DFT (r2SCAN) gives AgAuSe in C2/m a V/N of 23 Å3/atom. r²SCAN+rVV10 gives Y2SbSe in R-3m a B0 of 74 GPa. r²SCAN+rVV10 predicts that Lu4SiS3 in I4/mmm has a B0 of 98 GPa. hybrid DFT (HSE06) predicts that CrBa24Te15O72 in P3m1 has a calculated band-gap energy (incl. SOC) of 3.11 eV.